Relaxed structures from a DFT study of N on O's site next to Si on Ga's site in InGaZnO4 (P2/m)

They can include metastable forms and reference structures, such as a clean host or a free molecule. Learned potentials proposed many of the starting structures, and made any amorphous part.

A periodic cell (Ga23In24NO95SiZn24), relaxed in HSE06:
168
Lattice="-6.6269 -7.6318 8.5523 -6.6422 7.5823 -8.6074 -3.3892 -9.5682 -8.6349" pbc="T T T"
O -9.957 -1.954 -14.943
Ga -8.343 -2.931 -14.746
O -13.322 -5.826 -12.813
O -6.728 -5.82 -12.793
O -8.357 -2.925 -12.8
O -9.987 -0.076 -12.807
O -10.008 -5.776 -12.688
O -11.653 -2.906 -12.68
O -8.32 2.809 -12.662
In -11.68 -4.839 -11.694
In -8.36 -4.83 -11.693
In -10.005 -1.973 -11.673
In -6.69 -1.963 -11.67
In -8.334 0.896 -11.654
O -11.689 -6.752 -10.677
O -6.716 -3.89 -10.681
O -8.364 -1.026 -10.67
O -10.011 -3.871 -10.562
O -8.387 -6.722 -10.541
Ga -15 -6.765 -8.655
Zn -11.676 -6.747 -8.691
Zn -5.037 -6.717 -8.693
Zn -6.69 -3.861 -8.701
Zn -8.348 -0.996 -8.683
Ga -6.748 -9.618 -8.583
Ga -8.382 -6.735 -8.601
Ga -10.031 -3.86 -8.622
Ga -5.026 -0.991 -8.593
Ga -6.677 1.853 -8.594
Ga -8.328 4.702 -8.577
O -13.392 -7.752 -8.45
O -6.766 -7.713 -8.415
O -8.417 -4.843 -8.404
O -10.086 -1.967 -8.437
O -6.714 3.733 -8.38
O -9.971 -7.681 -8.307
O -11.623 -4.797 -8.317
O -4.98 -4.772 -8.282
O -6.631 -1.919 -8.296
O -8.3 0.948 -8.314
O -13.367 -9.635 -6.492
O -6.747 -9.607 -6.466
O -15.014 -6.77 -6.485
O -8.399 -6.745 -6.455
O -10.047 -3.868 -6.467
O -11.692 -0.985 -6.529
O -9.954 -9.56 -6.352
O -11.604 -6.69 -6.37
O -3.401 -3.852 -6.434
O -8.275 -0.955 -6.358
O -5.049 -1.005 -6.443
O -6.702 1.828 -6.44
O -9.939 1.877 -6.384
O -8.346 4.689 -6.422
O -4.963 -6.673 -6.323
O -13.248 -3.819 -6.35
O -6.616 -3.809 -6.331
O -4.917 4.751 -6.299
Ga -8.349 -10.544 -6.157
Ga -9.999 -7.682 -6.171
Ga -3.344 -7.65 -6.153
Ga -11.641 -4.806 -6.166
Ga -5 -4.785 -6.16
Ga -6.655 -1.924 -6.159
Zn -11.661 -10.573 -6.098
Zn -5.034 -10.522 -6.062
Zn -13.316 -7.696 -6.093
Zn -6.684 -7.666 -6.087
Zn -8.339 -4.799 -6.092
Zn -9.997 -1.933 -6.075
Ga -8.312 0.923 -6.134
Zn -3.344 -1.92 -6.038
Zn -4.983 0.927 -6.038
Zn -6.638 3.77 -6.042
O -8.345 -10.505 -4.205
O -10.015 -7.679 -4.224
O -11.639 -4.821 -4.22
O -5.016 -4.798 -4.205
O -13.299 -1.937 -4.232
O -6.664 -1.912 -4.218
O -8.317 0.92 -4.194
O -9.993 -13.363 -4.122
O -11.647 -10.52 -4.105
O -13.291 -7.671 -4.106
O -6.66 -7.64 -4.089
O -8.297 -4.805 -4.097
O -9.965 -1.937 -4.092
O -3.303 -1.91 -4.055
O -4.964 0.951 -4.053
O -11.546 0.89 -4.018
In -11.665 -12.456 -3.149
In -8.357 -12.437 -3.132
In -10.004 -9.584 -3.09
In -6.691 -9.562 -3.077
In -11.651 -6.723 -3.089
In -8.36 -6.726 -3.14
In -4.989 -6.708 -3.145
In -13.295 -3.866 -3.126
In -9.974 -3.858 -3.088
In -6.66 -3.809 -3.138
In -3.347 -3.833 -3.06
In -8.315 -0.99 -3.072
In -4.992 -0.973 -3.064
In -6.648 1.872 -3.061
In -11.623 -1.008 -3.045
In -1.686 -0.984 -2.963
In -9.948 1.862 -3.01
In -3.35 1.887 -2.955
O -11.684 -14.358 -2.114
O -6.715 -11.486 -2.098
O -8.361 -8.605 -2.086
O -9.989 -5.783 -2.087
O -3.394 -5.763 -2.056
O -11.659 -2.933 -2.093
O -5.025 -2.897 -2.099
O -6.669 -0.043 -2.065
O -8.361 -14.331 -1.979
O -10.002 -11.477 -1.98
O -11.655 -8.626 -1.98
O -5.023 -8.564 -1.95
O -13.298 -5.769 -1.986
O -6.648 -5.741 -1.968
O -8.302 -2.91 -1.991
O -1.671 -2.892 -1.922
O -9.935 -0.064 -1.927
O -3.367 -0.039 -1.882
Si -6.671 -5.709 -0.282
Zn -6.69 -11.473 -0.115
Zn -8.311 -8.561 -0.096
Zn -9.913 -5.754 -0.089
Zn -3.383 -5.701 -0.065
Zn -5.071 -2.967 -0.084
Zn -11.614 -2.92 -0.1
Zn -6.639 -0.064 -0.073
Ga -10.003 -11.474 -0.049
Ga -5.072 -8.571 -0.015
Ga -8.248 -2.993 -0.017
Ga -9.941 -0.083 0.013
O -8.033 -6.558 0.115
O -5.294 -6.603 0.114
O -8.399 -12.461 0.176
O -10.031 -9.582 0.156
O -11.671 -6.737 0.153
N -6.681 -4.085 0.235
O -8.336 -1.085 0.196
O -1.719 -0.999 0.214
O -9.96 -15.264 0.28
O -6.639 -9.535 0.279
O -9.911 -3.826 0.287
O -3.291 -3.779 0.316
O -11.563 -0.983 0.294
O -4.948 -1.003 0.337
O -8.266 -8.523 2.181
O -9.854 -5.76 2.18
O -8.348 -2.926 2.203
Ga -6.649 -9.515 2.436
Ga -9.927 -3.853 2.447
Zn -6.627 -3.909 2.409
O -4.901 -2.843 2.351
Zn -8.323 -12.413 2.502
Ga -3.309 -3.811 2.484
Ga -8.293 -6.701 2.629
Zn -4.991 -6.673 2.619
O -6.711 -5.852 2.559
O -8.398 -6.748 4.512
In -6.635 -5.727 5.45
O -6.655 -7.637 6.527
Zn -6.625 -7.634 8.51

A periodic cell (Ga23In24NO95SiZn24, charge +3, net moment 1 μB), relaxed in HSE06:
168
Lattice="-6.6269 -7.6318 8.5523 -6.6422 7.5823 -8.6074 -3.3892 -9.5682 -8.6349" pbc="T T T"
Zn -10.027 -1.999 -17.215
O -9.948 -1.962 -14.963
O -8.353 -2.929 -12.817
O -9.941 -0.1 -12.816
O -10.005 -5.753 -12.722
O -11.654 -2.888 -12.685
O -8.336 2.808 -12.624
In -11.676 -4.822 -11.71
In -8.351 -4.823 -11.735
In -9.986 -1.994 -11.665
In -6.69 -1.971 -11.7
In -8.317 0.89 -11.633
O -11.694 -6.724 -10.703
O -6.73 -3.883 -10.688
O -8.357 -1.035 -10.663
O -8.367 -6.693 -10.568
O -9.999 -3.884 -10.568
Zn -11.676 -6.724 -8.71
Zn -6.701 -3.857 -8.72
Zn -8.344 -1.008 -8.684
Ga -13.348 -9.609 -8.635
Ga -6.713 -9.552 -8.589
Ga -14.988 -6.749 -8.584
Ga -8.374 -6.71 -8.634
Zn -5.049 -6.693 -8.626
Ga -10.021 -3.881 -8.627
Ga -5.024 -1.008 -8.602
Ga -6.671 1.851 -8.584
Ga -8.309 4.708 -8.562
O -13.378 -7.733 -8.435
O -6.771 -7.674 -8.377
O -8.4 -4.841 -8.374
O -10.078 -1.996 -8.426
O -6.706 3.735 -8.359
O -9.957 -7.637 -8.308
O -11.615 -4.791 -8.307
O -6.629 -1.936 -8.273
O -8.293 0.939 -8.305
O -5.006 -4.754 -8.237
O -13.35 -9.644 -6.494
O -15.007 -6.766 -6.489
O -11.707 -1.004 -6.493
O -5.03 -0.998 -6.455
O -6.697 1.83 -6.452
O -9.964 -9.56 -6.386
O -6.749 -9.582 -6.424
O -11.612 -6.687 -6.375
O -8.405 -6.745 -6.373
O -10.04 -3.882 -6.436
O -3.404 -3.863 -6.392
O -8.286 -0.951 -6.366
O -9.966 1.873 -6.408
O -8.368 4.685 -6.431
O -4.958 -6.669 -6.261
O -13.249 -3.833 -6.319
O -4.866 4.742 -6.32
Ga -14.952 -10.568 -6.204
Zn -11.652 -10.585 -6.151
Ga -8.355 -10.516 -6.178
Ga -10.017 -7.675 -6.205
Ga -3.331 -7.658 -6.155
O -6.616 -3.791 -6.209
Ga -6.651 -1.896 -6.193
Ga -8.306 0.924 -6.16
Zn -5.036 -10.52 -6.064
Zn -13.303 -7.7 -6.09
Zn -6.692 -7.642 -6.061
Ga -11.636 -4.813 -6.149
Zn -8.338 -4.8 -6.082
Ga -5.007 -4.777 -6.132
Zn -9.988 -1.955 -6.071
Zn -4.991 0.926 -6.057
Zn -6.625 3.778 -6.071
Zn -3.352 -1.934 -6.016
O -13.272 -13.427 -4.295
O -6.742 -13.378 -4.236
O -11.649 -10.588 -4.156
O -8.356 -10.563 -4.24
O -10.079 -7.724 -4.25
O -11.635 -4.83 -4.2
O -13.298 -1.936 -4.191
O -6.653 -1.792 -4.24
O -8.344 0.967 -4.221
O -13.297 -7.679 -4.107
O -5.028 -4.795 -4.135
O -9.972 -1.913 -4.088
O -4.928 0.998 -4.074
O -9.982 -13.425 -4.027
O -6.657 -7.54 -3.998
O -8.27 -4.814 -4.04
O -3.301 -1.885 -4.029
O -11.633 0.939 -3.999
In -6.659 -3.665 -3.295
In -8.472 -6.773 -3.244
In -4.897 -6.738 -3.204
In -11.676 -12.45 -3.08
In -10.031 -9.622 -3.133
In -6.687 -9.559 -3.095
In -11.677 -6.735 -3.08
In -13.293 -3.871 -3.107
In -9.982 -3.848 -3.095
In -8.333 -0.916 -3.098
In -4.973 -0.901 -3.064
In -6.645 1.91 -3.093
In -8.342 -12.423 -3.038
In -3.346 -3.812 -3.023
In -11.626 -1.01 -3.024
In -9.957 1.895 -3.023
In -3.329 1.924 -2.975
In -1.67 -0.982 -2.944
O -8.382 -8.633 -2.152
O -11.709 -14.337 -2.053
O -6.697 -11.466 -2.087
O -9.98 -5.802 -2.103
O -11.649 -2.939 -2.082
O -5.037 -2.818 -2.074
O -6.67 0.013 -2.083
O -10.016 -11.488 -1.965
O -11.657 -8.66 -1.991
O -5.019 -8.561 -1.964
O -13.3 -5.771 -1.97
O -3.421 -5.772 -2.04
O -8.321 -2.819 -2.018
O -8.335 -14.315 -1.924
O -1.674 -2.886 -1.897
O -9.96 -0.018 -1.944
O -3.324 0.018 -1.892
O -6.666 -4.96 -1.51
N -6.791 -4.421 -0.303
Zn -8.333 -8.698 -0.171
Zn -6.683 -11.494 -0.095
Zn -9.936 -5.797 -0.125
Zn -3.356 -5.728 -0.072
Zn -11.622 -2.919 -0.1
Ga -8.354 -2.898 -0.119
Zn -4.866 -2.79 -0.136
Zn -6.644 -0.002 -0.102
Ga -10.015 -11.488 -0.016
Ga -5.058 -8.663 -0.038
O -11.67 -6.753 0.143
O -8.084 -6.734 0.087
O -5.287 -6.724 0.136
O -8.405 -12.444 0.184
O -10.037 -9.609 0.17
O -8.343 -1.037 0.18
O -1.738 -0.991 0.24
O -9.968 -15.25 0.283
O -6.645 -9.559 0.293
O -9.904 -3.859 0.25
O -3.279 -3.803 0.298
O -11.544 -0.987 0.295
O -4.929 -0.909 0.326
Si -6.706 -6.01 0.47
O -8.211 -3.015 1.983
O -6.747 -5.807 2.123
O -4.972 -2.873 2.149
O -8.251 -8.539 2.248
O -9.826 -5.767 2.16
Ga -9.881 -3.86 2.399
Zn -8.322 -12.415 2.545
Ga -6.646 -9.545 2.482
Ga -3.324 -3.816 2.472
Ga -8.369 -6.76 2.703
Zn -4.887 -6.759 2.715
Zn -6.601 -3.773 2.725
O -8.274 -6.675 4.521
In -6.617 -5.727 5.706
O -6.651 -7.667 6.593

A periodic cell (Ga23In24NO95SiZn24, charge +2), relaxed in HSE06:
168
Lattice="-6.6269 -7.6318 8.5523 -6.6422 7.5823 -8.6074 -3.3892 -9.5682 -8.6349" pbc="T T T"
O -9.953 -1.966 -14.957
O -13.363 -5.8 -12.825
O -6.669 -5.795 -12.83
O -8.355 -2.93 -12.806
O -9.944 -0.1 -12.818
O -10.007 -5.76 -12.709
O -11.658 -2.885 -12.673
O -8.327 2.808 -12.642
In -11.677 -4.828 -11.702
In -8.354 -4.83 -11.717
In -9.989 -1.991 -11.661
In -6.691 -1.974 -11.684
In -8.316 0.892 -11.639
O -11.694 -6.738 -10.696
O -6.73 -3.888 -10.672
O -8.359 -1.032 -10.662
O -8.366 -6.713 -10.571
O -10.003 -3.882 -10.562
Zn -11.673 -6.741 -8.707
Zn -6.7 -3.865 -8.694
Zn -8.346 -1.003 -8.678
Ga -13.34 -9.632 -8.642
Ga -6.736 -9.591 -8.609
Ga -14.988 -6.76 -8.597
Ga -8.375 -6.729 -8.638
Zn -5.057 -6.715 -8.641
Ga -10.021 -3.88 -8.621
Ga -5.029 -1.004 -8.593
Ga -6.681 1.856 -8.583
Zn -6.644 7.563 -8.601
O -13.379 -7.749 -8.436
O -6.778 -7.704 -8.384
O -8.409 -4.858 -8.386
O -10.083 -1.99 -8.424
O -6.72 3.741 -8.372
O -9.956 -7.664 -8.307
O -11.613 -4.801 -8.305
O -4.994 -4.775 -8.252
O -6.633 -1.933 -8.28
O -8.305 0.946 -8.307
O -13.354 -9.651 -6.488
O -15.008 -6.774 -6.493
O -11.704 -0.993 -6.501
O -5.043 -1.004 -6.451
O -6.703 1.835 -6.454
O -9.96 -9.572 -6.374
O -6.755 -9.59 -6.419
O -8.404 -6.752 -6.377
O -11.608 -6.696 -6.374
O -10.035 -3.885 -6.439
O -3.41 -3.867 -6.399
O -8.28 -0.952 -6.363
O -9.957 1.882 -6.386
O -8.364 4.692 -6.421
O -4.964 -6.681 -6.269
O -13.246 -3.831 -6.339
O -6.62 -3.809 -6.277
O -4.887 4.746 -6.307
Ga -14.958 -10.568 -6.198
Ga -8.352 -10.532 -6.164
Ga -10.011 -7.688 -6.2
Ga -3.335 -7.663 -6.16
Ga -11.634 -4.817 -6.157
Ga -6.656 -1.915 -6.172
Ga -8.312 0.926 -6.157
Zn -11.655 -10.591 -6.129
Zn -5.043 -10.519 -6.057
Zn -13.304 -7.71 -6.094
Zn -6.696 -7.656 -6.055
Zn -8.334 -4.808 -6.068
Ga -5.012 -4.787 -6.134
Zn -9.992 -1.947 -6.082
Zn -4.989 0.928 -6.066
Zn -6.635 3.78 -6.062
Zn -3.347 -1.926 -6.041
O -8.351 -10.536 -4.21
O -10.071 -7.721 -4.241
O -11.638 -4.83 -4.21
O -13.295 -1.938 -4.215
O -6.66 -1.862 -4.228
O -8.332 0.95 -4.216
O -11.649 -10.575 -4.13
O -13.297 -7.683 -4.107
O -5.039 -4.805 -4.146
O -9.974 -1.921 -4.101
O -3.288 -1.885 -4.061
O -4.941 0.981 -4.081
O -9.986 -13.418 -4.031
O -6.658 -7.539 -3.987
O -8.256 -4.823 -4.032
O -11.63 0.939 -4.034
In -8.471 -6.765 -3.216
In -4.894 -6.73 -3.195
In -6.654 -3.726 -3.166
In -11.678 -12.453 -3.08
In -8.34 -12.425 -3.056
In -10.026 -9.615 -3.108
In -6.688 -9.552 -3.068
In -11.679 -6.733 -3.084
In -13.294 -3.867 -3.112
In -9.981 -3.848 -3.097
In -11.626 -1.005 -3.053
In -8.325 -0.944 -3.102
In -4.976 -0.927 -3.085
In -6.644 1.895 -3.084
In -3.34 -3.809 -3.044
In -1.669 -0.973 -2.987
In -9.955 1.882 -3.038
In -3.326 1.908 -3.01
O -11.713 -14.355 -2.068
O -6.698 -11.469 -2.08
O -8.38 -8.611 -2.117
O -10 -5.794 -2.103
O -3.401 -5.765 -2.053
O -11.654 -2.931 -2.093
O -5.004 -2.826 -2.108
O -6.666 -0.01 -2.084
O -10.011 -11.49 -1.961
O -11.658 -8.651 -1.983
O -5.014 -8.547 -1.955
O -13.301 -5.769 -1.974
O -8.335 -2.841 -2.02
O -9.96 -0.029 -1.955
O -8.336 -14.324 -1.934
O -1.673 -2.877 -1.917
O -3.324 0.008 -1.917
O -6.656 -5.031 -1.356
Zn -6.681 -11.487 -0.091
Zn -8.324 -8.636 -0.128
Zn -9.935 -5.773 -0.12
Zn -3.377 -5.712 -0.074
N -6.694 -4.134 -0.106
Zn -11.628 -2.916 -0.108
Ga -8.318 -2.944 -0.094
Zn -5.012 -2.913 -0.119
Zn -6.634 -0.043 -0.096
Ga -10.012 -11.489 -0.017
Ga -5.06 -8.618 -0.02
Ga -1.691 -2.873 0.03
O -11.675 -6.747 0.149
O -8.092 -6.656 0.127
O -5.266 -6.681 0.143
O -8.401 -12.453 0.187
O -10.034 -9.602 0.173
O -8.343 -1.062 0.178
O -1.74 -0.992 0.233
O -9.968 -15.26 0.279
O -6.638 -9.547 0.281
Si -6.689 -5.833 0.288
O -9.918 -3.841 0.267
O -3.296 -3.788 0.31
O -11.551 -0.985 0.292
O -4.93 -0.973 0.325
O -6.72 -5.773 2.051
O -8.246 -2.991 2.066
O -8.246 -8.53 2.212
O -9.839 -5.755 2.172
O -4.957 -2.865 2.258
Ga -9.897 -3.852 2.41
Zn -8.322 -12.418 2.528
Ga -6.644 -9.538 2.457
Ga -3.321 -3.809 2.474
Ga -8.313 -6.719 2.605
Zn -4.949 -6.707 2.65
Zn -6.61 -3.812 2.698
O -8.26 -6.671 4.457
In -6.618 -5.729 5.669
O -6.653 -7.667 6.569

A periodic cell (Ga23In24NO95SiZn24, charge +1, net moment 1 μB), relaxed in HSE06:
168
Lattice="-6.6269 -7.6318 8.5523 -6.6422 7.5823 -8.6074 -3.3892 -9.5682 -8.6349" pbc="T T T"
O -9.951 -1.965 -14.961
O -13.361 -5.801 -12.828
O -6.669 -5.794 -12.827
O -8.354 -2.93 -12.807
O -9.947 -0.096 -12.819
O -10.004 -5.762 -12.709
O -11.654 -2.891 -12.678
O -8.323 2.809 -12.646
In -11.675 -4.828 -11.703
In -8.354 -4.828 -11.713
In -9.991 -1.989 -11.662
In -6.69 -1.972 -11.683
In -8.317 0.894 -11.641
O -11.694 -6.739 -10.696
O -6.729 -3.886 -10.67
O -8.359 -1.03 -10.662
O -8.367 -6.713 -10.567
O -10.003 -3.881 -10.562
Zn -11.673 -6.74 -8.708
Zn -6.699 -3.861 -8.691
Zn -8.345 -1.001 -8.68
Ga -13.339 -9.631 -8.644
Ga -6.735 -9.593 -8.607
Ga -14.986 -6.76 -8.599
Ga -8.375 -6.729 -8.63
Zn -5.056 -6.714 -8.637
Ga -10.02 -3.878 -8.622
Ga -5.027 -1 -8.595
Ga -6.678 1.857 -8.585
Zn -6.643 7.563 -8.602
O -13.378 -7.75 -8.438
O -6.776 -7.707 -8.388
O -8.408 -4.855 -8.388
O -10.08 -1.987 -8.419
O -6.718 3.742 -8.373
O -9.959 -7.666 -8.312
O -11.613 -4.8 -8.306
O -4.993 -4.771 -8.256
O -6.632 -1.927 -8.281
O -8.302 0.948 -8.304
O -13.353 -9.65 -6.491
O -15.007 -6.774 -6.496
O -11.702 -0.991 -6.5
O -6.7 1.837 -6.452
O -9.961 -9.572 -6.378
O -6.754 -9.596 -6.432
O -8.404 -6.751 -6.397
O -11.608 -6.696 -6.377
O -10.034 -3.884 -6.441
O -3.405 -3.864 -6.407
O -5.042 -1 -6.449
O -8.278 -0.949 -6.361
O -9.955 1.883 -6.387
O -8.361 4.691 -6.424
O -4.963 -6.679 -6.283
O -13.245 -3.831 -6.34
O -6.619 -3.806 -6.286
O -4.887 4.747 -6.309
Ga -14.958 -10.567 -6.197
Ga -8.353 -10.534 -6.166
Ga -10.011 -7.688 -6.2
Ga -3.336 -7.661 -6.159
Ga -11.634 -4.817 -6.16
Ga -6.655 -1.913 -6.173
Ga -8.311 0.928 -6.158
Zn -11.655 -10.589 -6.127
Zn -5.041 -10.519 -6.059
Zn -13.304 -7.709 -6.095
Zn -6.694 -7.66 -6.06
Zn -8.332 -4.807 -6.072
Ga -5.01 -4.784 -6.139
Zn -9.989 -1.946 -6.086
Zn -4.987 0.931 -6.065
Zn -6.633 3.782 -6.061
Zn -3.345 -1.924 -6.043
O -8.352 -10.54 -4.215
O -10.065 -7.717 -4.244
O -11.637 -4.828 -4.213
O -5.032 -4.798 -4.156
O -13.294 -1.937 -4.218
O -6.659 -1.862 -4.229
O -8.33 0.95 -4.216
O -11.648 -10.573 -4.131
O -13.296 -7.682 -4.109
O -9.973 -1.918 -4.104
O -3.287 -1.883 -4.063
O -4.939 0.982 -4.08
O -9.987 -13.419 -4.031
O -6.659 -7.555 -4.006
O -8.256 -4.818 -4.039
O -11.63 0.939 -4.036
In -8.46 -6.763 -3.213
In -4.903 -6.727 -3.191
In -6.651 -3.731 -3.168
In -11.677 -12.452 -3.077
In -8.34 -12.424 -3.057
In -10.023 -9.612 -3.109
In -6.687 -9.554 -3.074
In -11.676 -6.731 -3.086
In -13.293 -3.866 -3.115
In -9.979 -3.847 -3.102
In -11.625 -1.004 -3.057
In -8.323 -0.946 -3.105
In -4.976 -0.928 -3.086
In -6.642 1.895 -3.081
In -3.339 -3.81 -3.048
In -1.668 -0.972 -2.988
In -9.954 1.882 -3.041
In -3.326 1.909 -3.005
O -11.712 -14.354 -2.066
O -6.697 -11.471 -2.08
O -8.379 -8.613 -2.114
O -9.999 -5.79 -2.103
O -3.397 -5.761 -2.052
O -11.653 -2.93 -2.095
O -5.004 -2.826 -2.107
O -6.666 -0.011 -2.084
O -10.01 -11.489 -1.961
O -11.657 -8.647 -1.983
O -5.015 -8.552 -1.951
O -13.3 -5.767 -1.974
O -8.334 -2.841 -2.02
O -9.959 -0.029 -1.957
O -8.334 -14.325 -1.936
O -1.672 -2.877 -1.918
O -3.323 0.006 -1.917
O -6.655 -5.028 -1.346
Zn -6.68 -11.485 -0.093
Zn -8.323 -8.633 -0.129
Zn -9.934 -5.771 -0.122
Zn -3.377 -5.712 -0.075
N -6.696 -4.122 -0.092
Zn -11.626 -2.916 -0.11
Ga -8.318 -2.941 -0.095
Zn -5.013 -2.913 -0.119
Zn -6.635 -0.042 -0.097
Ga -10.009 -11.486 -0.017
Ga -5.059 -8.616 -0.02
Ga -1.689 -2.873 0.028
O -8.093 -6.652 0.134
O -5.266 -6.677 0.149
O -8.398 -12.453 0.185
O -10.034 -9.598 0.174
O -11.673 -6.743 0.152
O -8.344 -1.061 0.177
O -1.737 -0.994 0.229
O -9.965 -15.261 0.273
O -6.638 -9.546 0.288
Si -6.688 -5.827 0.288
O -9.917 -3.839 0.268
O -3.295 -3.787 0.311
O -11.55 -0.985 0.29
O -4.933 -0.974 0.321
O -6.719 -5.77 2.053
O -8.247 -2.988 2.069
O -8.246 -8.526 2.214
O -9.84 -5.751 2.174
O -4.957 -2.866 2.255
Ga -9.897 -3.85 2.413
Zn -8.32 -12.417 2.525
Ga -6.644 -9.537 2.453
Ga -3.319 -3.809 2.472
Ga -8.312 -6.716 2.605
Zn -4.949 -6.705 2.647
Zn -6.61 -3.81 2.697
O -8.26 -6.669 4.458
In -6.618 -5.729 5.669
O -6.652 -7.667 6.568

A periodic cell (Ga23In24NO95SiZn24, charge +2), relaxed in HSE06:
168
Lattice="-6.6269 -7.6318 8.5523 -6.6422 7.5823 -8.6074 -3.3892 -9.5682 -8.6349" pbc="T T T"
O -9.958 -1.948 -14.953
Ga -8.35 -2.916 -14.744
O -13.371 -5.801 -12.835
O -6.686 -5.787 -12.821
O -8.351 -2.926 -12.801
O -9.973 -0.083 -12.812
O -10.003 -5.777 -12.709
O -11.647 -2.917 -12.695
O -8.333 2.806 -12.636
In -11.67 -4.841 -11.709
In -8.364 -4.83 -11.702
In -9.998 -1.987 -11.681
In -6.696 -1.962 -11.668
In -8.334 0.888 -11.645
O -11.7 -6.756 -10.716
O -6.742 -3.879 -10.659
O -8.37 -1.03 -10.664
O -8.361 -6.728 -10.581
O -10.009 -3.884 -10.568
Zn -11.675 -6.748 -8.727
Zn -5.051 -6.723 -8.661
Zn -13.317 -3.927 -8.696
Zn -6.703 -3.864 -8.674
Zn -8.342 -1.018 -8.683
Ga -14.99 -6.773 -8.62
Ga -8.378 -6.738 -8.643
Ga -10.023 -3.89 -8.627
Ga -5.037 -1.007 -8.594
Ga -6.683 1.851 -8.589
O -13.379 -7.75 -8.451
O -6.773 -7.715 -8.416
O -8.413 -4.86 -8.402
O -10.074 -2.002 -8.423
O -6.724 3.735 -8.388
O -9.968 -7.665 -8.32
O -11.612 -4.816 -8.311
O -4.992 -4.778 -8.276
O -6.634 -1.932 -8.281
O -8.293 0.924 -8.298
O -13.384 -9.618 -6.498
O -6.735 -9.591 -6.469
O -15.018 -6.765 -6.5
O -11.693 -0.978 -6.494
O -9.954 -9.553 -6.374
O -11.608 -6.692 -6.36
O -8.399 -6.743 -6.434
O -10.047 -3.876 -6.45
O -3.393 -3.855 -6.43
O -5.052 -1.014 -6.433
O -6.704 1.836 -6.447
O -9.933 1.893 -6.408
O -8.356 4.7 -6.433
O -4.955 -6.667 -6.315
O -13.249 -3.834 -6.338
O -6.615 -3.814 -6.298
O -8.274 -0.969 -6.345
O -4.928 4.772 -6.305
Ga -8.328 -10.481 -6.158
Ga -10.002 -7.665 -6.19
Ga -3.342 -7.651 -6.152
Zn -11.69 -10.489 -6.086
Zn -5.031 -10.514 -6.076
Zn -13.316 -7.684 -6.091
Zn -6.684 -7.653 -6.105
Ga -11.636 -4.815 -6.147
Zn -8.343 -4.804 -6.086
Ga -4.997 -4.781 -6.144
Zn -9.984 -1.952 -6.056
Ga -6.654 -1.929 -6.142
Ga -8.299 0.909 -6.146
Zn -5 0.915 -6.054
Zn -6.647 3.78 -6.06
Zn -3.34 -1.907 -6.038
O -8.354 -10.542 -4.215
O -10.031 -7.696 -4.234
O -11.634 -4.827 -4.198
O -5.007 -4.794 -4.179
O -13.292 -1.95 -4.239
O -6.657 -1.914 -4.185
O -8.326 0.914 -4.21
O -11.645 -10.555 -4.102
O -13.296 -7.678 -4.104
O -6.655 -7.637 -4.1
O -8.297 -4.8 -4.074
O -9.928 -1.953 -4.058
O -11.643 0.949 -4.135
O -4.941 0.941 -4.074
O -9.987 -13.351 -3.976
O -3.325 -1.917 -4.045
In -8.379 -6.751 -3.194
In -4.972 -6.73 -3.176
In -6.654 -3.815 -3.159
In -10.011 -9.592 -3.103
In -6.68 -9.571 -3.112
In -11.659 -6.732 -3.09
In -13.296 -3.874 -3.108
In -9.97 -3.871 -3.055
In -11.624 -1.003 -3.099
In -9.955 1.867 -3.081
In -6.638 1.877 -3.086
In -3.318 1.899 -3.061
In -11.689 -12.433 -3.026
In -8.329 -12.417 -3.004
In -3.35 -3.833 -3.011
In -8.304 -0.993 -3.037
In -4.987 -0.977 -3.032
O -11.715 -14.379 -2.097
O -6.68 -11.472 -2.079
O -8.352 -8.628 -2.118
O -9.974 -5.807 -2.082
O -11.652 -2.921 -2.1
O -6.662 -0.029 -2.073
O -8.332 -14.354 -1.965
O -11.652 -8.64 -1.98
O -5.024 -8.59 -1.968
O -13.3 -5.776 -1.976
O -3.414 -5.78 -2.04
O -5.069 -2.934 -1.999
O -9.971 -0.04 -1.978
O -3.296 -0.002 -1.963
O -10.006 -11.462 -1.942
O -6.663 -5.79 -1.944
O -8.227 -2.969 -1.88
O -1.676 -2.864 -1.936
Si -6.684 -5.96 -0.324
Zn -8.329 -8.691 -0.146
Zn -9.979 -5.76 -0.114
Zn -3.339 -5.716 -0.077
Zn -11.645 -2.898 -0.113
Zn -6.642 -0.043 -0.079
Ga -10.009 -11.488 -0.004
Ga -5.048 -8.665 -0.047
Zn -5.03 -2.962 0.006
Ga -1.685 -2.866 0.009
Ga -9.958 -0.064 -0.018
Ga -3.339 -0.031 -0.003
O -5.296 -6.739 0.14
Ga -8.318 -2.983 0.063
O -8.397 -12.468 0.152
O -10.042 -9.596 0.188
O -11.689 -6.757 0.158
O -8.066 -6.717 0.162
O -8.351 -1.062 0.159
O -1.725 -0.989 0.207
O -9.964 -15.268 0.255
O -6.632 -9.571 0.302
O -9.951 -3.835 0.298
O -3.28 -3.796 0.314
O -11.565 -0.971 0.277
O -4.933 -0.972 0.281
N -6.752 -4.427 0.463
O -6.786 -5.185 1.836
O -9.883 -5.722 2.131
O -8.348 -2.863 2.124
O -8.232 -8.482 2.207
O -4.919 -2.794 2.238
Ga -6.644 -9.527 2.43
Ga -8.286 -6.612 2.399
Ga -9.95 -3.823 2.437
Zn -8.321 -12.417 2.538
Zn -4.936 -6.665 2.533
Ga -3.307 -3.795 2.477
Zn -6.64 -3.488 2.812
O -8.198 -6.605 4.294
In -8.29 -8.593 5.48
In -6.62 -5.721 5.596
O -6.659 -7.656 6.503
Zn -6.631 -7.64 8.505
